Within rev-vdW-DF2, 1T-ZrTe₂ is found to have a bulk modulus of 30 GPa.
tetragonal Mg3 Pd12 W1 (P4/mmm, tetragonal) (at a pressure of 3 GPa) was studied in r²SCAN, where its cell volume per atom equals 14.9 Å3/atom.
Within r²SCAN, Mn3Se4 (Fd-3m) (on the lattice of Ni3Se4) is found to have an electronic density of states near the Fermi level (within about 0.4 eV) of 0.641 states/eV per atom, a spin polarisation in the vicinity of the Fermi level of 4.06 %, a C11 of 23.42 GPa, a C12 of 63.92 GPa, a C44 of 10.80 GPa and a largest atomic spin magnetic moment of 3.828 Bohr magnetons.
tetragonal Au1 Co1 Ga2 La1 (P4/nmm, tetragonal) was studied in rVV10, where its wavenumber of the lowest-lying optical phonon at the Brillouin zone centre (negative if imaginary) equals -101.2 cm-1.
tetragonal Ba1 Ge2 Mn2 (I4/mmm, tetragonal) (without spin polarization) was studied in GGA-PBEsol, where its cell volume per atom equals 19.5 Å3/atom.
tetragonal C1 Se2 (P4₂/mnm, tetragonal) was studied in HSE12, where its theoretical minimum direct band gap equals 3.529 eV.
tetragonal Be2 Cd3 S1 Se4 (I4̄m2, tetragonal) (-3% (001) biaxial strain) was studied in r²SCAN, where its E_strain equals 10.65 meV atom⁻¹ and its average in-plane stress (tensile positive) equals -2.432 GPa.
HfZrO2Se2 (Pmm2) (at 6 GPa) was studied in MACE-MPA-0 (machine-learned potential), where its cell volume per atom equals 19.1 Å3/atom.
Within GGA-PBEsol, tetragonal C1 Co1 La2 Ni1 (P4/mmm, tetragonal) is found to have an E_form of -0.15 eV atom⁻¹.
Within GGA-PBEsol, tetragonal Fe1 Mn1 Ni6 (P4/mmm, tetragonal) (at a pressure of 8 GPa) is found to have a cell parameter a of 3.456 Å, a unit-cell edge length c of 13.86 Å, a density of 9.287 g/cm³, a mean distance to the closest neighbouring atom of 2.434 Å, a min. Ni–1NN distance of 2.424 Å and a maximum distance from Ni to its first-shell neighbors of 2.471 Å.
triclinic C₃₂H₃₄N₂O₂S₂ (P1̄, triclinic) (at a pressure of 4.5 GPa) was studied in PBEsol+D3(BJ) (remark: doubtful), where its harmonic average of the effective mass of holes over crystal directions equals 3.958 mₑ.
Within r²SCAN, monoclinic C1 Ge1 Si4 Sn2 (Pm, monoclinic) (sheared by +3.38% between the [001] and [010] axes) is found to have a mean distance to the closest neighbouring atom of 2.202 Å, a min. Sn–1NN distance of 2.324 Å and a maximum distance from Sn to its first-shell neighbors of 2.734 Å.
cubic Co1 Fe1 Ta1 Ti1 (F4̄3m, cubic) (ε_biax = -3% in the (001) plane, all other strains zero) was studied in LDA, where its net spin moment equals 0.10 Bohr magnetons per atom.
Within r²SCAN+rVV10, RuCo4Cu4 (I4/mmm) is found to have an electronic density of states near the Fermi level (within about 0.2 eV) of 0.731 states/eV per atom, a spin polarisation in the vicinity of the Fermi level of -56.18 % and a largest atomic spin magnetic moment of 2.003 Bohr magnetons.
hexagonal H3 Pu1 (P6₃/mmc, hexagonal) was studied in GGA-PBEsol (remark: doubtful), where its largest atomic spin magnetic moment equals 3.946 Bohr magnetons.
Within HSE, rhombohedral Br6 Os1 Tl1 (R3̄m, rhombohedral) (in the OsTlCl₆ lattice) is found to have a largest atomic spin magnetic moment of 1.961 Bohr magnetons.